P63/mmc Zn(0001) on Pbam Y4C5(010) / r2SCAN+rVV10 / work of separation: 1.93 J/m² / shortest distance across: 2.00 Å / contact potential: 1.16 eV
Ti6ZnIn (space group P-6m2) / r2SCAN meta-GGA / net magnetic moment: 0.0 μB/atom
magnesium dititanate (001) [Cmcm] covered by Ti5Te4(100) [I4/m] / r2SCAN+rVV10 (remark: this method failed a lab check: work of separation) / work of separation: 0.828 J/m²
zinc sulfide (100) [F-43m] covered by cesium chloride (110) [Pm-3m] / r2SCAN+rVV10 / work of separation: 0.453 J/m² / shortest distance across: 2.31 Å / interface dipole: -1.43 eV
alumina(01-12) [R-3c] contacted by molybdenum(100) [Im-3m] / r2SCAN+rVV10 with HSE06 band edges (remark: this method failed a lab check: a barrier's change between two metals on one substrate) / electron barrier: 3.35 eV / hole barrier: 4.84 eV
La4O4Se3(100) [Amm2] contacted by platinum(110) [Fm-3m] / r2SCAN+rVV10 with HSE06 band edges (remark: this method failed a lab check: a barrier's change between two metals on one substrate) / electron barrier: 0.695 eV / hole barrier: 1.53 eV
titanium(0001) [P6_3/mmc] covered by dizirconium silicide (101) [I4/mcm] / r2SCAN+rVV10 / work of separation: 3.71 J/m² / shortest distance across: 2.52 Å / contact potential: -1.35 eV
CaZn2P2(0001) [P-3m1]/gallium arsenide (111)A [F-43m], fit 2 / r2SCAN+rVV10 with HSE06 band edges / valence offset (film less substrate): -0.150 eV / conduction offset (film less substrate): 0.0409 eV
lanthanum dihydride (111) [Fm-3m] covered by titanium monosilicide (210) [Pnma] / r2SCAN+rVV10 / work of separation: 1.80 J/m² / shortest distance across: 1.85 Å / contact potential: 1.86 eV
hafnium triselenide (001) [P2_1/m]/ErNiSb(110) [F-43m] / r2SCAN+rVV10 with HSE06 band edges (remark: 4f levels left out) / valence offset (film less substrate): -0.854 eV / conduction offset (film less substrate): -0.425 eV
barium stannate (100) [Pm-3m] contacted by aluminum(100) [Fm-3m] / r2SCAN+rVV10 with HSE06 band edges (remark: this method failed a lab check: a barrier's change between two metals on one substrate) / electron barrier: -1.46 eV / hole barrier: 4.04 eV
amorphous Ga0.7Ta0.3O1.8/gallium nitride interface / r2SCAN with hybrid band edges (remark: a learned potential made the glass) / hole barrier: 1.22 eV
Ga3PO7(11-20) [R3m] contacted by palladium(100) [Fm-3m] / r2SCAN+rVV10 with HSE06 band edges (remark: this method failed a lab check: a barrier's change between two metals on one substrate) / electron barrier: 2.29 eV / hole barrier: 3.18 eV
niobium diselenide/single-layer platinum ditelluride junction / r2SCAN+rVV10 / unrelaxed work of separation: 0.360 J/m² / spacing: 3.24 Å / work function of the contact: 5.81 eV / change of vacuum level on adding the sheet: -0.958 eV
iron borate (10-11) [R-3c] covered by tantalum(110) [Im-3m] / r2SCAN+rVV10 (remark: this method failed a lab check: work of separation) / work of separation: 2.88 J/m²
B2CrIr5Mg2 (space group P4/mbm, No. 127) / r2SCAN meta-GGA / formation energy: -0.5 eV/atom
CaFI on ZrNBr / r2SCAN+rVV10 with HSE06 band edges (remark: this method failed a lab check: barrier for holes) / hole barrier from the lower sheet into the upper: -0.0105 eV
silver gallium selenide (101) [I-42d] covered by manganese dioxide (110) [P4_2/mnm] / r2SCAN+rVV10 / work of separation: 1.09 J/m² / shortest distance across: 1.88 Å / interface dipole: 1.27 eV
molybdenum(111) [Im-3m] covered by chromium aluminum carbide (0001) [P6_3/mmc] / r2SCAN+rVV10 / work of separation: 4.59 J/m² / shortest distance across: 2.25 Å / contact potential: 0.647 eV
PtGe2 on SiGe(110) / r2SCAN with HSE06 band edges / electron barrier: 0.960 eV / hole barrier: 0.0744 eV
magnesium silicon arsenide (110) [I-42d] covered by tantalum carbide (100) [Fm-3m] / r2SCAN+rVV10 / shortest distance across: 2.37 Å / interface dipole: -1.30 eV
bismuth oxide (10-1) [P2_1/c]/cesium oxide (0001) [R-3m] / r2SCAN+rVV10 with HSE06 band edges / valence offset (film less substrate): -2.24 eV / conduction offset (film less substrate): -1.45 eV
lead titanate (100) [P4mm] covered by indium monoselenide (0001) [R3m] / r2SCAN+rVV10 / work of separation: 0.339 J/m² / shortest distance across: 3.06 Å / interface dipole: -0.0579 eV
film of iron(110) on titanium dioxide (101) (anatase structure) / r2SCAN+rVV10 (remark: this method failed a lab check: a work of adhesion's change between two substrates) / work of separation: 1.70 J/m² / work of adhesion (at most twice the metal's surface energy): 1.70 J/m² / contact angle: 114 degrees